Calculated properties

Formula  Space group  Case  Method  Remark  Result
a shorted capacitor of tetragonal (P4mm) BaTiO3 (001) between Au(001) electrodes  -  16 cation planes thick, ending in TiO2 below and BaO above, fcc Au strained to fit the film, abrupt single-domain model, polarized toward the top interface, planes counted from the interface that the polarization points away from  r²SCAN+rVV10  not checked against measurements  avg. cation Bader charge, cation plane no. 1 2.24 e; avg. cation Bader charge, cation plane no. 2 1.57 e; avg. cation Bader charge, cation plane no. 3 2.29 e; avg. cation Bader charge, cation plane no. 4 1.56 e; avg. cation Bader charge, cation plane no. 5 2.30 e; avg. cation Bader charge, cation plane no. 6 1.56 e
the gas-phase dissociation OsO2 → OsO + O  -  -  CCSD(T)//ωB97X-D3(BJ)  not checked against measurements; some of this molecule's thresholds have a large triples correction; a ground state's spin is unsure; lacks the spin-orbit correction  bond cleavage energy at 0 K 6.48 eV
amorphous oxide of In and Ga in the atomic ratio 1:1  -  O atom (neighbours Ga at 1.95 Å (which has 5 O), In at 2.08 Å (5 O), In at 2.27 Å (6 O), In at 2.39 Å (6 O)), quenched sample no. 2, free of defects  LAK ΔSCF on r²SCAN geometries  not checked against measurements; a learned potential made the glass  O 1s core-level shift (CLS) from the mean O binding energy in the pristine film 0.48 eV
bare Ru(0001)  -  tetrakis(dimethylamido)hafnium adsorbed on a full inhibitor layer of thiophene (bound by thiophene → C4H4S*; 2.5 per nm²), 1.57 nm² cell  transition-state theory on r²SCAN+rVV10  not checked against measurements; with estimated vibrations  Arrhenius desorption activation energy of the intact molecule at 250 °C 1.12 eV; log10 of the pre-exponential for desorption of the adsorbed molecule without reaction, in s⁻¹, at 250 °C 23.6; common logarithm of k_des in s⁻¹ for the molecularly adsorbed species leaving intact at 150 °C 10.2; common logarithm of k_des in s⁻¹ for the molecularly adsorbed species leaving intact at 250 °C 12.8
gaseous Ir(allyl)(cod)  -  cod: 1,5-cyclooctadiene  ωB97M-V//PBE0-D3(BJ)  -  ground-state spin multiplicity 1
oxygen vacancy in amorphous In–Zn–O (In:Zn = 1:2)  -  156-atom supercell, sample 3  HSE06 (relaxed in HSE06) + transition-state theory with r²SCAN prefactors  a learned potential made the glass; not checked against measurements  activation energy for defect diffusion (charge +2, 100–400 °C) 1.28 eV; log D0 (base 10, D0 in cm²/s) from the Arrhenius relation D = D0 exp(-Ea/kT), q = +2, 100 to 400 °C -2.0
α-In2Se3 vdW bilayer stacked AcBbA BcCaB with fourfold coordination in the two inner cation planes  -  P = 2 GPa along the layer normal, ABC notation starting at the bottom, uppercase for anion sites  r²SCAN+rVV10  not checked against measurements; a layer's own planes slip at some shifts, so it may keep its form only by symmetry  interlayer distance between facing atomic planes 2.832 Å; out-of-plane potential difference (top minus bottom, in vacuum) -4.2 mV; interlayer shear mode (SM) frequency for rigid layers 17.3 cm-1; LB mode frequency (rigid-layer approximation) 30.9 cm-1; atom-averaged electrostatic potential of the upper layer minus that of the lower layer -4.6 mV; Δne transferred from the lower to the upper layer 0.68 ×10¹² cm⁻²
organosilicate glass (SiCOH) with CH3/Si = 1/3 (Si30C10O55H30 model)  -  reaction Si-CH3 + H2O → Si-OH + CH4 of one molecule with one Si-CH3 bond, for one 1.83 Å Si–C bond selected for low transition-state energy, attacked Si coordinated by 3 O and 1 C, leaving C by 3 H and 1 Si, at 110°, 111° and 112° to the breaking bond  PBE0-D3(BJ) on r²SCAN+rVV10 geometries  not checked against measurements; the glass is a bond-switching model  pre-reactive complex energy relative to the separated reactants (free molecule and empty glass) 0.10 eV
bare W(110)  -  reaction toluidine → C7H8N* + H* (by C-H scission; toluidine = p-toluidine), 1.13 nm² cell  RPBE//r²SCAN+rVV10  not checked against measurements  ΔE, separated reactants → adsorbed products -1.64 eV
Heusler CuAuZn2  Fm-3m, no. 225  cell and coordinates from the r²SCAN meta-GGA  PBEsol  the lattice has imaginary phonons at 295 K in one or more functionals  average Fermi velocity 13.8 ×10⁵ m/s
amorphous Si2N2O surface terminated with 1.7 NH2, 3.4 OH and 3.4 NH groups per nm²  -  tricarbonyl(trimethylenemethane)ruthenium adsorbed on a full inhibitor layer of (dimethylamino)trimethylsilane (bound by SiMe3(NMe2) + H* → SiC3H9* + C2H7N; 2.5 per nm²), less one molecule per cell,, 1.18 nm² slab cell, gas phase at 10 Pa  transition-state theory on r²SCAN+rVV10  not checked against measurements; one patch of a glass that a learned potential made; the slab has a lower form; with estimated vibrations  log10(equilibrium coverage) of the molecularly adsorbed species at 250 °C, as a fraction of sites and with reactions neglected -8.4
a-InGaZnO (In:Ga:Zn = 10:1:1) with one O atom replaced by N  -  averaged over sites  HISS  a learned potential made the glass; not checked against measurements, and a related check on crystals missed; a single hole may be bound too weakly  (1+/0) charge transition level below the CBM 0.97 eV; (0/1−) charge transition level below the CBM 0.67 eV; (1+/0) charge transition level above the VBM 1.99 eV; (0/1−) charge transition level above the VBM 2.29 eV
amorphous Si3N4 with 4.3 F and 4.3 NH per nm²  -  band of the antisymmetric Si-N stretch of NH bonded to two Si (mixed with the bend of NH bonded to two Si; one mode per cell), 1.2 nm² cell  rev-vdW-DF2  not checked against measurements; one small patch, and a learned potential made the glass  infrared intensity per cell for polarization perpendicular to the surface 0.0 km/mol
α-AlF3 (11-20) surface  -  ligand transfer F* + Al(CH3)3 → CH3* + AlF(CH3)2, which hands CH3 to a top Al atom (originally bonded to 5 F), surface unit cell of 1.39 nm²  r²SCAN+rVV10  this method missed its lab check on barriers; a higher saddle may lie on the way  forward activation barrier starting from the adsorbed reactant 0.31 eV; transition-state energy relative to the separated reactants -1.78 eV; reverse activation energy from the adsorbed products 0.43 eV; overall energy barrier, desorption included (largest energy rise from any state to any later state) 1.91 eV
am-SiO2 with a surface OH concentration of 4.1 per nm²  -  C atom (in a molecule with no bond to the surface; bonded to 3 H and C) of intact adsorbed Si(nPr)Cl3, surface coverage 0.69 nm⁻²  r²SCAN on r²SCAN+rVV10 geometries  one small patch, and a learned potential made the glass; the surface is metastable, as it has a lower form  C Bader charge (ground state) -0.01 e; QTAIM charge of C in the presence of the core hole, including the hole's charge -1.13 e; adsorbate's uptake of Bader electrons in response to core ionisation (overstates the charge transfer) 0.06
amorphous HfO2 film surface with an areal OH density of 6.7/nm²  -  reaction O-H* + Ru(EtCp)2 → O-Ru(EtCp)* + EtCpH (Ru(EtCp)2 = bis(ethylcyclopentadienyl)ruthenium) at a full inhibitor layer of aniline (bound by aniline + OH* → C6H6N* + H2O; 4.2 per nm²), 1.19 nm² slab cell, gas phase at 10 Pa  transition-state theory on HSE06-D3(BJ)//r²SCAN+rVV10  not checked against measurements; from a constrained structure, not a true saddle; one patch of a glass that a learned potential made; the final products' energy is unknown; with estimated vibrations  log10 of the net rate per site in s⁻¹ at 150 °C, for this reaction in the absence of competing ones -61.0; log10 of the net rate per site in s⁻¹ at 250 °C, for this reaction in the absence of competing ones -49.7; log10 of the net rate per site in s⁻¹ at 350 °C, for this reaction in the absence of competing ones -42.0